Computed values

Q: What does DFT (PBEsol) give for the (010) facet of C54-TiSi₂ (10.2 Å film)?
A: The avg. NN distance r_NN is 2.503 Å, the separation of the film's two opposite outermost atomic planes is 9.243 Å and the separation of the closest pair of atoms is 2.479 Å.

Q: What does optB86b-vdW give for an atomically thin sheet of As₂Te₃?
A: The electron affinity χ is 4.36 eV.

Q: What does mBJ give for Ca12N4AsP3 (space group Pm)?
A: The electron effective mass m* is 0.58 mₑ.

Task: estimate the r2SCAN meta-GGA result for the (100) surface of Ga2Te5 (space group I4/m) (11.8 Å film).
Answer: electron affinity χ 4.45 eV